According to rev-vdW-DF2, IrB (Cmcm) (+3% biaxial strain in the (010) plane) has a mean density of states in a window of roughly ±0.2 eV centred on EF of 0.106 states/eV per atom.